ωB97X-D3(BJ) predicts that the gas-phase protolysis Rh(CH2CHCH2)3 + CH3C(O)OH → Rh(CH2CHCH2)2(CH3C(O)O) + CH3CHCH2 has a length of the newly formed Rh–O bond in the first product of 2.19 Å, a Mayer bond index for the Rh-O bond formed in the first product of 0.79, a Rh Hirshfeld charge (first product) of 0.44 e, a distance between the newly bonded H and C atoms in the second product of 1.10 Å and a BO_Mayer(H–C) of the new bond in product 2 of 0.96.
ωB97X-D3(BJ) gives an intermediate of the gas-phase ligand exchange Rh(C2H4)2(acac) + GeH4 → RhH(C2H4)2 + GeH3OC(CH3)(CHC(CH3)(O)) (singlet, whose only reacting bonds are the old Rh-O and the new Rh-H; acac: acetylacetonate) a Rh–O separation for the bond that undergoes scission in the reaction of 2.05 Å, a Mayer bond order of the reaction's scissile Rh–O bond of 0.78, a Ge–H separation for the bond that undergoes scission in the reaction of 2.57 Å, a Mayer bond order of the reaction's scissile Ge–H bond of 0.07, a distance between the Rh and H atoms that become bonded in the reaction of 1.54 Å and a Mayer bond order (MBO) of the Rh–H bond created during the reaction of 0.86.
ωB97X-D3(BJ) gives the homogeneous gas reaction of RhH(PF₃)₃ with N₂O yielding RhH(O)(PF₃)₃ and N₂ by transfer of an oxygen atom (remark: a species has a lower, rearranged form; a species is a high-lying triplet, not what would really form) a length of the newly formed Rh–O bond in the first product of 1.84 Å, a Mayer bond index for the Rh-O bond formed in the first product of 1.30 and a Rh Hirshfeld charge (first product) of 0.12 e.
ωB97X-D3(BJ) gives the reactant complex of the gas-phase protolysis Rh(hfac)(CO)2 + (CH3)2NNH2 → Rh(CH3N(CH3)NH)(CO)2 + Hhfac (singlet; Hhfac: hexafluoroacetylacetone (enol), hfac: hexafluoroacetylacetonate) a Rh–O separation for the bond that undergoes scission in the reaction of 2.09 Å, a Mayer bond order of the reaction's scissile Rh–O bond of 0.40, a H–N separation for the bond that undergoes scission in the reaction of 1.02 Å, a Mayer bond order of the reaction's scissile H–N bond of 0.98, a distance between the Rh and N atoms that become bonded in the reaction of 2.18 Å and a Mayer bond order (MBO) of the Rh–N bond created during the reaction of 0.35.
ωB97X-D3(BJ) predicts that the gas-phase protolysis Rh(acac)(cod) + HN(CH3)2 → Rh(N(CH3)2)(cod) + Hacac (Hacac: acetylacetone (enol), acac: acetylacetonate, cod: 1,5-cyclooctadiene) has a Rh–O bond distance (reacting bond, first reactant) of 2.05 Å, a BO_Mayer(Rh–O) of the reacting bond in reactant 1 of 0.70, an atomic charge of Rh in the first reactant from Hirshfeld population analysis of 0.34 e, a R_H–N (reacting bond in reactant 2) of 1.01 Å and a Mayer bond index for the H-N bond that reacts in the second reactant of 0.98.